Simulation summary

crystal; symmetry; case; theory; result
BO3Tl (10-14); R-3c; -; band alignment in G0W0 (on r2SCAN's bands); ionization energy (G0W0) 8.25 eV
CrO4Sr (1 1 0); P21/m; -; band alignment in G0W0 (on r2SCAN's bands); "ionization energy (G0W0) 8.77 eV; depth of the G0W0 conduction band minimum below the vacuum level at the most stable surface 3.89 eV"
F6PbZn (01-12); R-3; -; band alignment in G0W0 (on r2SCAN's bands); "ionization energy (G0W0) 12.41 eV; depth of the G0W0 conduction band minimum below the vacuum level at the most stable surface 7.25 eV"
alphaII-O5PV (0 0 1); -; -; band alignment in G0W0 (on r2SCAN's bands); "ionization energy (G0W0) 9.96 eV; depth of the G0W0 conduction band minimum below the vacuum level at the most stable surface 5.96 eV"
half-Heusler GeIrTa (1 1 0); -; -; band alignment in G0W0 (on r2SCAN's bands); "ionization energy (G0W0) 5.29 eV; depth of the G0W0 conduction band minimum below the vacuum level at the most stable surface 3.97 eV"
LuInI4; P2/c; (100) surface; G0W0@r2SCAN, with the vacuum from r2SCAN; "ionization energy (G0W0) 6.99 eV; G0W0 electron affinity 2.71 eV"
Cl12Pb3Tl2 (0001); P-3; -; band alignment in G0W0 (on r2SCAN's bands); "ionization energy (G0W0) 8.97 eV; depth of the G0W0 conduction band minimum below the vacuum level at the most stable surface 5.28 eV"
BiO7PbRe (0001); P-3; -; band alignment in G0W0 (on r2SCAN's bands); "ionization energy (G0W0) 8.94 eV; depth of the G0W0 conduction band minimum below the vacuum level at the most stable surface 5.35 eV"